| formula | system | method | remark | result |
|---|---|---|---|---|
| Si₄O₅N₂ in the amorphous state | reaction Si-N + H2 → Si-H + H-N of one molecule with one Si-N bond, at one 1.84 Å bond picked for a low transition state and for a low product, with the attacked Si bonded to 3 O and 1 N, and the leaving N to 3 Si at angles of 110° and 142° to the bond, with the molecule beside it, before it reacts | r²SCAN+rVV10 | a learned potential made the glass | net charge on the attacked Si by Bader partitioning 3.19 e; atoms-in-molecules (AIM) net charge of the leaving nitrogen -2.26 e; atoms-in-molecules (AIM) net charge of the molecule's attacking hydrogen 0.03 e; QTAIM charge of the transferred H atom -0.04 e |
| amorphous SiOCN network in which 11% of the atoms are hydrogen (simulation cell Si₄₀O₄₀N₁₈C₁₀H₁₄) | reaction Si-N + H2S → Si-SH + H-N of one molecule with one Si-N bond, at one 1.74 Å bond picked for a low transition state, with the attacked Si bonded to 1 O, 1 N and 2 C, and the leaving N to 1 H and 2 Si at angles of 113° and 121° to the bond, before the molecule comes | r²SCAN+rVV10 | the glass is a bond-switching model | net charge on the attacked Si by Bader partitioning 2.99 e; atoms-in-molecules (AIM) net charge of the leaving nitrogen -1.98 e |
| amorphous SiOₓ with x = 1.5 (modelled as Si44O66) | reaction Si-Si + HCl → Si-Cl + H-Si of one molecule with one Si-Si bond, at one 2.31 Å bond picked as typical, with the attacked Si bonded to 1 O and 3 Si, and the leaving Si to 3 O and 1 Si at angles of 105°, 111° and 116° to the bond, with the molecule beside it, before it reacts | r²SCAN+rVV10 | the glass is a bond-switching model | net charge on the attacked Si by Bader partitioning 1.19 e; atoms-in-molecules (AIM) net charge of the leaving silicon 2.31 e; net Bader charge on the reacting molecule's Cl -0.38 e; QTAIM charge of the transferred H atom 0.37 e |
| amorphous Zn2SiO4 | reaction Si-O + H2 → Si-H + H-O of one molecule with one Si-O bond, at one 1.68 Å bond picked as typical, with the attacked Si bonded to 4 O, and the leaving O to 1 Si and 3 Zn at angles of 87°, 108° and 108° to the bond, with the molecule beside it, before it reacts | r²SCAN+rVV10 | a learned potential made the glass | net charge on the attacked Si by Bader partitioning 3.21 e; atoms-in-molecules (AIM) net charge of the leaving oxygen -1.46 e; atoms-in-molecules (AIM) net charge of the molecule's attacking hydrogen 0.00 e; QTAIM charge of the transferred H atom 0.01 e |
| hydrogenated amorphous SiC with 42 atomic percent hydrogen (simulated as Si₄₀C₄₄H₆₀) | reaction Si-Si + HBr → Si-Br + H-Si of one molecule with one Si-Si bond, at one 2.39 Å bond picked as typical, with the attacked Si bonded to 1 H, 2 C and 1 Si, and the leaving Si to 2 C and 2 Si at angles of 95°, 115° and 130° to the bond, at the transition state | r²SCAN+rVV10 | the glass is a bond-switching model; the highest of 2 saddles | net charge on the attacked Si by Bader partitioning 2.34 e; atoms-in-molecules (AIM) net charge of the leaving silicon 1.39 e; net Bader charge on the reacting molecule's Br -0.44 e; QTAIM charge of the transferred H atom -0.18 e |
| amorphous Si:H at 10 at.% H concentration (cell composition H₁₂Si₁₀₈) | reaction Si-H + HCl → Si-Cl + H2 of one molecule with one Si-H bond, at one 1.5 Å bond picked for a low product, with the attacked Si bonded to 1 H and 3 Si, and the leaving H to 1 Si, at the transition state | r²SCAN+rVV10 | a learned potential made the glass | net charge on the attacked Si by Bader partitioning 0.17 e; atoms-in-molecules (AIM) net charge of the leaving hydrogen -0.34 e; net Bader charge on the reacting molecule's Cl -0.64 e; QTAIM charge of the transferred H atom 0.21 e |
| SiN:H (Si-rich, amorphous, H content 13 at.%, model Si₅₂N₅₆H₁₆) | reaction Si-Si + NH3 → Si-NH2 + H-Si of one molecule with one Si-Si bond, at one 2.36 Å bond picked as typical, with the attacked Si bonded to 1 H, 2 N and 1 Si, and the leaving Si to 3 N and 1 Si at angles of 104°, 107° and 116° to the bond, in the product | r²SCAN+rVV10 | the glass is a bond-switching model | net charge on the attacked Si by Bader partitioning 3.02 e; atoms-in-molecules (AIM) net charge of the leaving silicon 3.01 e; net Bader charge on the reacting molecule's N -1.70 e; QTAIM charge of the transferred H atom -0.71 e |
| organosilicate glass (SiCOH) with one methyl group to three Si (modelled as Si30C10O55H30) | reaction Si-O + H2S → Si-SH + H-O of one molecule with one Si-O bond, at one 1.62 Å bond picked as typical, with the attacked Si bonded to 4 O, and the leaving O to 2 Si at an angle of 136° to the bond, with the molecule beside it, before it reacts | r²SCAN+rVV10 | the glass is a bond-switching model | net charge on the attacked Si by Bader partitioning 3.27 e; atoms-in-molecules (AIM) net charge of the leaving oxygen -1.63 e; net Bader charge on the reacting molecule's S 0.06 e; QTAIM charge of the transferred H atom -0.01 e |
| amorphous SiOC (9 at.% C, no H, modeled as Si₄₂C₁₀O₆₄) | reaction Si-O + H2S → Si-SH + H-O of one molecule with one Si-O bond, product of attack on a representative 1.63 Å Si–O bond, attacked Si initially coordinated by 4 O, leaving O by 2 Si at 134° to that bond | r²SCAN+rVV10 | the glass is a bond-switching model | net charge on the attacked Si by Bader partitioning 3.13 e; atoms-in-molecules (AIM) net charge of the leaving oxygen -1.51 e; net Bader charge on the reacting molecule's S -0.66 e; QTAIM charge of the transferred H atom 0.68 e |
| hydrogenated amorphous SiCN with 21 atomic percent hydrogen (simulated as Si₄₆N₃₂C₂₆H₂₈) | reaction Si-H + H2 → Si-H + H2 of one molecule with one Si-H bond, at one 1.46 Å bond picked as typical, with the attacked Si bonded to 1 H and 3 N, and the leaving H to 1 Si, before the molecule comes | r²SCAN+rVV10 | the glass is a bond-switching model | net charge on the attacked Si by Bader partitioning 2.98 e; atoms-in-molecules (AIM) net charge of the leaving hydrogen -0.67 e |
| amorphous Al2SiO5 | reaction Si-O + H2 → Si-H + H-O of one molecule with one Si-O bond, at one 1.57 Å bond picked for a low transition state, with the attacked Si bonded to 4 O, and the leaving O to 1 Si and 1 Al at an angle of 121° to the bond, with the molecule beside it, before it reacts | r²SCAN+rVV10 | a learned potential made the glass | net charge on the attacked Si by Bader partitioning 3.24 e; atoms-in-molecules (AIM) net charge of the leaving oxygen -1.62 e; atoms-in-molecules (AIM) net charge of the molecule's attacking hydrogen 0.00 e; QTAIM charge of the transferred H atom -0.02 e |
| organosilicate glass (SiCOH) with one methyl group to each Si (modelled as Si22C22O33H66) | reaction Si-CH3 + H2S → Si-SH + CH4 of one molecule with one Si-CH3 bond, at one 1.84 Å bond picked for a low transition state, with the attacked Si bonded to 3 O and 1 C, and the leaving C to 3 H and 1 Si at angles of 111°, 111° and 112° to the bond, at the transition state | r²SCAN+rVV10 | the glass is a bond-switching model | net charge on the attacked Si by Bader partitioning 3.12 e; atoms-in-molecules (AIM) net charge of the leaving carbon -0.53 e; net Bader charge on the reacting molecule's S -0.49 e; QTAIM charge of the transferred H atom 0.13 e |
| amorphous organosilica (SiCOH) with a quarter of its siloxane linkages replaced by Si-CH₂-Si (represented by Si₃₂C₁₆O₄₈H₃₂) | reaction Si-O + H2S → Si-SH + H-O of one molecule with one Si-O bond, product of attack on a representative 1.63 Å Si–O bond, attacked Si initially coordinated by 4 O, leaving O by 2 Si at 144° to that bond | r²SCAN+rVV10 | the glass is a bond-switching model | net charge on the attacked Si by Bader partitioning 3.15 e; atoms-in-molecules (AIM) net charge of the leaving oxygen -1.44 e; net Bader charge on the reacting molecule's S -0.63 e; QTAIM charge of the transferred H atom 0.64 e |
| HfSiO₄ in the amorphous state | reaction Si-O + CH3OH → Si-OCH3 + H-O of one molecule with one Si-O bond, one 1.6 Å Si–O bond chosen for a low transition state, attacked Si bonded to 4 O, leaving O bonded to 1 Si and 1 Hf at 151° to the bond, at the transition state | r²SCAN+rVV10 | a learned potential made the glass; the attacked bond doesn't fully break | net charge on the attacked Si by Bader partitioning 3.23 e; atoms-in-molecules (AIM) net charge of the leaving oxygen -1.43 e; net Bader charge on the reacting molecule's O -1.34 e; QTAIM charge of the transferred H atom 0.63 e |
| amorphous SiO₂ containing one OH for every six silicon atoms (simulated as Si₃₆O₇₅H₆) | reaction Si-O + HBr → Si-Br + H-O of one molecule with one Si-O bond, initial adsorbate-free structure, one representative bond, r = 1.61 Å, attacked atom Si (neighbors O ×4), leaving atom O (neighbors Si ×2, bond angle 170°) | r²SCAN+rVV10 | the glass is a bond-switching model | net charge on the attacked Si by Bader partitioning 3.28 e; atoms-in-molecules (AIM) net charge of the leaving oxygen -1.64 e |
| porous organosilicate glass (SiCOH) with two methyl groups to three Si (modelled as Si27C18O45H54) | reaction Si-O + CH3OH → Si-OCH3 + H-O of one molecule with one Si-O bond, at one 1.62 Å bond picked as typical, with the attacked Si bonded to 3 O and 1 C, and the leaving O to 2 Si at an angle of 139° to the bond, with the molecule beside it, before it reacts | r²SCAN+rVV10 | the glass is a bond-switching model | net charge on the attacked Si by Bader partitioning 3.15 e; atoms-in-molecules (AIM) net charge of the leaving oxygen -1.64 e; net Bader charge on the reacting molecule's O -1.17 e; QTAIM charge of the transferred H atom 0.62 e |
| low-density amorphous form of SiO₂ | reaction Si-O + NH3 → Si-NH2 + H-O of one molecule with one Si-O bond, initial adsorbate-free structure, one representative bond, r = 1.61 Å, attacked atom Si (neighbors O ×4), leaving atom O (neighbors Si ×2, bond angle 146°) | r²SCAN+rVV10 | the glass is a bond-switching model | net charge on the attacked Si by Bader partitioning 3.26 e; atoms-in-molecules (AIM) net charge of the leaving oxygen -1.64 e |
| amorphous SiBCN with 8% H (modelled as Si28B24N54C8H10) | reaction Si-N + CH3OH → Si-OCH3 + H-N of one molecule with one Si-N bond, at one 1.78 Å bond picked as typical, with the attacked Si bonded to 4 N, and the leaving N to 3 Si at angles of 111° and 122° to the bond, at the transition state | r²SCAN+rVV10 | the glass is a bond-switching model; other bonds change too | net charge on the attacked Si by Bader partitioning 3.07 e; atoms-in-molecules (AIM) net charge of the leaving nitrogen -2.20 e; net Bader charge on the reacting molecule's O -1.36 e; QTAIM charge of the transferred H atom 0.58 e |
| Si₂N₂O in the amorphous state | reaction Si-N + HCl → Si-Cl + H-N of one molecule with one Si-N bond, at one 1.87 Å bond picked for a low product, with the attacked Si bonded to 1 O and 3 N, and the leaving N to 3 Si at angles of 89° and 153° to the bond, with the molecule beside it, before it reacts | r²SCAN+rVV10 | a learned potential made the glass | net charge on the attacked Si by Bader partitioning 3.10 e; atoms-in-molecules (AIM) net charge of the leaving nitrogen -2.27 e; net Bader charge on the reacting molecule's Cl -0.35 e; QTAIM charge of the transferred H atom 0.31 e |